Computed values

Formula  Case  Functional  Remark  Classical capture barrier from the configuration-coordinate curves (hole capture at charge -2) [eV]  Marcus capture barrier (hole capture at charge -2) [eV]
baddeleyite-type hafnium dioxide  nickel-on-hafnium substitution, total magnetic moment 1 μB for q = -1 and 2 μB for q = -2  HISS  the spin is unsure; the host also self-traps holes; such barriers missed their lab check, and real ones can be far lower  0.10  0.03